{"formula": "bilayer of α-In2Se3-type In2S3 (fourfold side up) on α-In2Se3-type In2S3 (fourfold side down) midway between AbBcA BaCcB and AbBcA CbAaC stacking", "case": "vertical pressure Pz = 1 GPa, site labels in bottom-up order, uppercase anions", "xc": "r²SCAN+rVV10", "remark": "not checked against measurements; a layer's own planes slip at some shifts, so it may keep its form only by symmetry", "energy (enthalpy) relative to AbBcA BaCcB stacking [meV per unit cell]": 32.50, "vertical separation between the closest atomic planes of neighboring layers [Å]": 2.959}